| compound | space group | case | method | remark | result |
|---|---|---|---|---|---|
| Ca1 Ni2 Pd1 Zn2 | P-3m1, no. 164 | - | hybrid DFT (HSE06) | - | C33 87.67 GPa; C44 22.87 GPa; VRH Poisson's ratio 0.314; polycrystalline longitudinal sound velocity 4.293 km s⁻¹; shear sound speed (polycrystalline) 2.237 km s⁻¹; Debye temperature ΘD from the average sound velocity 294.2 K |
| Bi2O2Te | I4/mmm | +1% uniaxial strain along [001] | hybrid DFT (HSE06) | without LO-TO splitting | highest-frequency Γ mode without LO–TO splitting 400 cm^-1 |